Simulation summary

reaction Rh(hfac)(CO)2* → Rh(CF3C(O)CC(CF3)O)(CO)2* + H* on Rh(100), hfac: hexafluoroacetylacetonate by harmonic transition-state theory on RPBE//rev-vdW-DF2 → log10 of the forward rate constant in s⁻¹ (200 °C) 1.8, log10 of the forward rate constant in s⁻¹ (300 °C) 3.9, log10 of the forward rate constant in s⁻¹ (400 °C) 5.3, log10 of the backward rate constant in s⁻¹ (300 °C, per site at unit coverages) 4.1, log10 of the reaction probability per collision from the gas (300 °C) -3.5
an O vacancy near the interface of HfO2/SiO2 on Si(001) (model 2), 1.0 Å into the amorphous SiO2 from interface 1, the upper (001) face of Si against SiO2 by TASK (remark: one site in one model; shallow levels aren't counted) → stable charge across the gap of Si 0.00 e
Si-Si scission by OH⁻(aq) (Si model cluster: Si(OH)3-SiF3), 3 additional explicit H₂O, etchant at 1 mol L⁻¹, alternative pathway (associative) rather than the lowest found by ωB97M-V/SMD//B3LYP-D4 (remark: this method missed its lab check) → Gibbs energy barrier at 25 °C (largest rise from the reactants or any minimum reached first) 74.7 kJ/mol
non-crystalline Ga-Zn oxide of metal composition Ga:Zn = 1:1, Zn atom (bonded to 4 O; 2.23 Å from the defect) at an O vacancy (charge +2; the missing O was bonded to 2 Ga and 2 Zn; nearest metals Ga at 1.9 Å, Zn at 2.2 Å, Zn at 2.3 Å, Ga at 3.3 Å and Zn at 3.6 Å) by DFT (r2SCAN) (remark: not checked against measurements; a learned potential made the glass; includes a lasting rearrangement of the glass; without the cell's charged background, about 0.2 eV higher per unit of positive charge; with the core hole its sign may differ) → initial-state Zn 1s binding-energy shift (relative to its element's mean in the defect-free film) 0.50 eV, initial-state Zn 1s binding-energy shift (relative to the same atom without the defect) 0.26 eV
clean InP(110) slab, reaction In(CH3)3(g) → In(CH3)2* + CH3* (dissociative adsorption; In(CH3)2 goes to the P atom and CH3 to the In atom) at two top atoms that face each other across a trough (bare In and bare P), slab area 1.47 nm² per cell by HSE06-D3(BJ)//r2SCAN+rVV10 (remark: its k-points omit Γ, so the gap may be too wide) → calculated gap of the thin slab with its surface states (before the step) 2.37 eV, highest occupied level of the slab (before the step, relative to vacuum) -5.83 eV, lowest unoccupied level of the slab (before the step, relative to vacuum) -3.46 eV, calculated gap of the thin slab with its surface states (with the products adsorbed) 2.26 eV
non-crystalline Ga-Zn oxide of metal composition Ga:Zn = 2:1, Ga atom (bonded to 5 O at 1.90 to 2.10 Å), defect-free quenched configuration #6 by r2SCAN with semicore states (remark: such values missed their lab check; a learned potential made the glass) → quadrupole coupling C_Q of ⁷¹Ga -6.8 MHz
N-on-O substitutional defect near the amorphous HfO2/amorphous In3GaZn2O8 heterointerface, 0.5 Å into the amorphous In3GaZn2O8 from interface 1, at a site bonded to 1 Ga + 1 Hf + 1 Zn, Fermi level at the VBM of amorphous In3GaZn2O8, against N2 molecules and O2 molecules by DFT (r2SCAN) (remark: one site in one model; includes a wider rearrangement of the stack; not converged with the cell's size; not checked against measurements) → formation energy (charge +5) 1.63 eV, formation energy (charge +3) 3.14 eV, formation energy (charge +2) 4.03 eV
2×1-reconstructed Ge(001), otherwise H-terminated, reaction SiHCl3(g) → SiHCl2* + Cl* (dissociative adsorption; SiHCl2 goes to the Ge atom and Cl to the B atom) at the two atoms of one dimer (bare Ge and bare B), periodic surface cell, 2.56 nm² by transition-state theory on HSE06-D3(BJ)//r2SCAN+rVV10 with a ωB97M-V cluster correction (remark: r2SCAN+rVV10 missed its lab check on barriers) → log10 of the rate of crossing the barrier in s⁻¹ (from the gas at 1 Torr, per free site, 300 °C) -0.7, log10 of the rate of crossing the barrier in s⁻¹ (from the gas at 1 Torr, per free site, 400 °C) -0.5, log10 of the rate of crossing the barrier in s⁻¹ (from the gas at 1 Torr, per free site, 500 °C) -0.3, log10 of the rate constant of crossing the barrier in s⁻¹ (from the adsorbed state, 300 °C) 6.2, log10 of the rate constant of crossing the barrier in s⁻¹ (from the adsorbed state, 400 °C) 7.0, log10 of the rate constant of crossing the barrier in s⁻¹ (from the adsorbed state, 500 °C) 7.6
Mn6 cluster on Mo(110), minimum-energy configuration found, non-reacted with the surface by RPBE (remark: the same calculation in r2SCAN+rVV10 missed its lab check) → binding energy per atom against isolated adatoms (positive if bound) 0.30 eV, energy to detach one atom as an isolated adatom 0.46 eV, binding energy per atom against free atoms (positive if bound) 3.15 eV, energy to split into adsorbed clusters of 4 and 2 atoms 0.63 eV, energy to split into adsorbed clusters of 3 and 3 atoms 0.71 eV
gas-phase ligand exchange TaH3Cp2 + Al(CH3)3 → TaH2(CH3)Cp2 + AlH(CH3)2 by r2SCAN-D4//ωB97X-D3(BJ) (remark: not checked against measurements) → activation enthalpy at 298 K (from separated reactants, singlet path) 105.4 kJ/mol
non-crystalline In-Zn oxide of metal composition In:Zn = 1:1, O atom (bonded to 3 In and 1 Zn at 1.99 to 2.34 Å), defect-free quenched configuration #5 by LAK on r2SCAN geometries (remark: such values missed their lab check; a learned potential made the glass) → quadrupole coupling C_Q of ¹⁷O -2.45 MHz
amorphous In-Zn oxide (In:Zn = 2:1), O atom (bonded to 3 In and 1 Zn; 2.73 Å from the defect) at an O vacancy with one H 3.8 Å away (charge -1; as H on metal; the missing O was bonded to 3 In and 1 Zn; the metals nearest to the vacant site are Zn at 1.8 Å, In at 1.8 Å, In at 2.2 Å, Zn at 2.9 Å and In at 3.2 Å) by DFT (r2SCAN) (remark: not checked against measurements; a learned potential made the glass; it may ionize in a larger cell; metals trap two of the electrons, and in HSE06 such forms are almost never as stable as charge +1; without the cell's charged background, about 0.2 eV higher per unit of positive charge; with the core hole its sign may differ) → initial-state O 1s binding-energy shift (relative to its element's mean in the defect-free film) -0.10 eV, initial-state O 1s binding-energy shift (relative to the same atom without the defect) 0.03 eV
Si3N4 film on the Si(001) substrate, Si atom (bonded to 1 N at 1.63 Å, 1 H at 1.83 Å and 2 Si at 2.41 to 2.48 Å; bonded to the added H; 0.6 Å into the Si from the interface) at interstitial H (charge +1; 2.2 Å into the Si from the interface) in a stack by PBEsol ΔSCF on HSE06 geometries (remark: atoms' shifts narrowly missed their lab check; one small model of the interface; the frozen core made Si's shifts 12% too large in test molecules) → core-level Si 2p binding-energy shift (relative to the mean line inside the Si without the defect) 1.16 eV, initial-state part of the Si 2p shift (relative to the mean line inside the Si without the defect) 0.88 eV, final-state (screening) part of the Si 2p shift (relative to the mean line inside the Si without the defect) 0.28 eV
unpassivated TiN(100) surface, reaction W(NtBu)2(NMe2)2 → W(NtBu)2(NMe2)* + NMe2* (dissociative adsorption), periodic surface cell, 1.16 nm² by rev-vdW-DF2//r2SCAN+rVV10 (remark: r2SCAN+rVV10 missed its lab check on barriers; a lower path may exist; crowded by its periodic images) → activation barrier (from the adsorbed state) 1.00 eV, transition-state energy (relative to the separated reactants) -1.71 eV, reverse barrier 0.24 eV, overall barrier (largest rise from any state to a later one) 1.00 eV
a free-standing (010) film of 6 cation layers cut from polar orthorhombic (Pca21) HfO2, polar axis c, 2×1 cell, bare, doped with 2 Gd for Hf and 1 O vacancy per 53 Å² cell, dopants in the outermost cation layer at the face with the higher vacuum level before doping by r2SCAN+rVV10 (remark: not checked against measurements) → mean change on doping in the bond vectors of cation layer 1 (counted from the face with the higher vacuum level before doping) 0.69 Å, mean change on doping in the bond vectors of cation layer 2 (counted from the face with the higher vacuum level before doping) 0.26 Å, mean change on doping in the bond vectors of cation layer 3 (counted from the face with the higher vacuum level before doping) 0.10 Å, mean change on doping in the bond vectors of cation layer 4 (counted from the face with the higher vacuum level before doping) 0.02 Å, mean change on doping in the bond vectors of cation layer 5 (counted from the face with the higher vacuum level before doping) 0.01 Å, mean change on doping in the bond vectors of cation layer 6 (counted from the face with the higher vacuum level before doping) 0.00 Å
InGaZnO4, recoiling O atom, layered, Ga/Zn-ordered structure, axes b < a < c, bonded to 1 Ga and 3 In, 182-atom cell at 0 K, kicked along [-0.05 1 0.05], 39° from pointing at a bonded neighbour, on a line that passes 0.5 Å from the O atom 3.3 Å ahead, one trajectory after a recoil of 15.7 eV by r2SCAN molecular dynamics (remark: may be off, as a trajectory didn't conserve energy well) → kinetic energy of the struck atom (at 27.9 fs) 4.07 eV, kinetic energy of the struck atom (at 41.22 fs) 1.15 eV, kinetic energy of the struck atom (at 64.1 fs) 1.01 eV, kinetic energy of the struck atom (at 94.28 fs) 0.30 eV, kinetic energy of the struck atom (at 139.28 fs) 0.50 eV, kinetic energy of the struck atom (at 209.83 fs) 0.32 eV
the transition state of the gas-phase silylation Sn(N(CH3)2)4 + Si2H6 → Sn(N(CH3)2)3(SiH3) + SiH3N(CH3)2, singlet path by ωB97X-D3(BJ) → Si-N distance (forming bond) 1.91 Å, Si-N Mayer bond order (forming bond) 0.66
initially adsorbate-free Ru(0001) slab with Cl added at an areal density of 15.9 nm⁻², recoil ejection of Cl from the surface, single recoil event of 3.496 eV, outermost Cl knocked outward at 0° to the surface normal, 1 Cl-Ru bond to the substrate, 0.76 nm² supercell at 0 K by r2SCAN molecular dynamics → force pulling the Cl back (at 13.69 fs) 1.85 eV/Å, force pulling the Cl back (at 25.8 fs) 1.90 eV/Å, force pulling the Cl back (at 43.33 fs) 1.33 eV/Å, force pulling the Cl back (at 68.72 fs) 0.67 eV/Å, force pulling the Cl back (at 98.86 fs) 0.31 eV/Å, force pulling the Cl back (at 134.59 fs) 0.11 eV/Å
bare ZnO(10-10) in the wurtzite structure, ordered monolayer of the carboxylic acid C12H24O2 (R-COOH → RCOO* + H*, R = undecyl, H* on a surface anion), grafting density 2.98 molecules/nm², 1 per simulation cell by BEEF-vdW on rev-vdW-DF2 geometries (remark: this kind of calculation missed its lab check; such changes were mostly too negative) → change in work function on coating (the step in the vacuum level, with no band bending) -0.61 eV
process HF + Sn(OH)(CH3)2(OSn(OH)2(CH3)) → SnF(OH)(CH3)2 + Sn(OH)3(CH3) in the aqueous phase, undissociated solutes at 1 mol L⁻¹ in pure water, no explicit solvent molecules by LC-ωPBE-D3(BJ)/SMD//B3LYP-D4 (remark: checked against only a few measurements; the continuum hydrates HF too weakly) → Gibbs energy of reaction at 25 °C -50.4 kJ/mol
β-Si3N4(0001) with 6.0 Si-H and 6.0 NH per nm², Br atom (no bond to the surface; accepting 3 H bonds from N) of reacted HBr (split into Br (with no bond to the surface) and H (on N)), surface coverage 0.67 nm⁻² by HSE06 ΔSCF on r2SCAN+rVV10 geometries (remark: its lab check passed, but had no case like this; other products may be lower) → core-level Br 3d5/2 binding energy (from the vacuum level of the adsorbate-free surface, calibrated to one measured line) 71.41 eV
bixbyite In2O3, oxygen–molybdenum complex (O_i–Mo_In), lowest-energy configuration for each charge state by DD-r2SCAN (remark: not checked against measurements) → transition level above valence band (+3/+1) 1.51 eV, pressure coefficient of the transition level's height above the valence band (+3/+1) -15 meV/GPa, pressure coefficient of the transition level's depth below the conduction band (+3/+1) 50 meV/GPa
elementary step Al(CH3)3* ⟶ Al(CH3)2* + CH3* on RuAl(100) (Al termination) precovered with 11.2 CO/nm², cell cross-section 1.07 nm^2 by harmonic transition-state theory on optB88-vdW//rev-vdW-DF2 (remark: the same calculation in rev-vdW-DF2 missed its lab check on clean surfaces' barriers; the surface itself rearranges; the layer rearranges into a higher form than its reference, and a lower one may exist; the path may rise further; only an estimate, as no saddle converged) → log10 of the reaction probability per collision from the gas (300 °C, if the layer doesn't block it) -45.6
bare NiSi(010), in the setting Pnma, whose b is the shortest axis, C atom (bonded to H, 2 C and Co; one of 5 alike) of intact adsorbed CoCp2, coverage 0.89 per nm² by RPBE ΔSCF on r2SCAN+rVV10 geometries (remark: not checked against measurements; the thin slab distorts; the surface is metastable, as it has a lower form; partly dissociated, with a bond stretched by over 18%; a bond of the surface opens) → core-level C 1s binding-energy shift (relative to C bonded to 4 H in gaseous CH4, after adding the adsorbate-free surface's work function) -1.69 eV